Computed values

crystal, symmetry, case, functional, remark, binding energy (positive for attraction) [eV]
cubic copper (Cu), "Fm-3m, no. 225", "interstitial carbon atom paired with a substitutional phosphorus atom on the copper site, separated by 3.37 Å, 3 host atoms adjacent to both, 6 Cu around C, 108-site supercell", RPBE on rescaled r2SCAN geometries, not checked against measurements, -0.040